ordered Cs$_{0.5}$K$_{0.5}$BeBr$_3$ in Cm, -1.5% biaxial strain in the (100) plane
functional: HSE06
calculated band gap: 5.63 eV

TaNb$_2$V$_2$N$_5$ in P3m1
functional: BEEF-vdW
calculated band gap: 0.00 eV

LaBiO$_2$S in P2$_1$/m
functional: DD-r2SCANH+SOC
calculated band gap: 3.57 eV

InMnGaF$_6$ in P312
functional: PBEsol0
calculated band gap: 5.10 eV

CuHg2BS4 in I-4, +1.5% uniaxial strain along [100], other dimensions held
functional: HSE06
calculated band gap: 1.24 eV

LiAlI4 in I-4, -1.5% biaxial strain in the (100) plane, other dimensions held
functional: HSE06
calculated band gap: 4.78 eV

YWN$_3$ in Pm, +2.4% biaxial strain in the (001) plane
functional: WC
calculated band gap: 1.07 eV

ErCu4Zn in F-43m, on the lattice of ScCu4Zn
functional: HSE06
calculated band gap: 0.00 eV

ordered ZnS$_{0.6}$Se$_{0.4}$ in C2
functional: r2SCAN
calculated band gap: 2.32 eV

ZrTiSi in Fmmm
functional: SOGGA
calculated band gap: 0.00 eV

CdV2O6 in C2/m, on the lattice of ZnV2O6
functional: HSE06
calculated band gap: 3.95 eV

CsCu$_3$SSe in P3m1
functional: PBEsol
calculated band gap: 1.41 eV

TiCo2Al2 in I4/mmm
functional: r2SCAN-L
calculated band gap: 0.00 eV

Ba$_2$ZnIn$_3$ in Cm, on the lattice of Ba2MgIn3
functional: r2SCAN
calculated band gap: 0.00 eV

ZnCd$_2$O$_3$ in Cc
functional: LDA
calculated band gap: 0.00 eV

Cu2ZnSnS2Se2 in Fmm2
functional: HSE12
calculated band gap: 1.18 eV